DFT results

We ran HSE06 hybrid DFT on Y₃Sb₂Te (P-3m1) and found that its theoretical E_gap is 0.0 eV. We ran BLYP on TaSi7C8 (R3m) and found that its density of states N(E) averaged over approximately EF ± 0.4 eV is 0.138 states/eV per atom.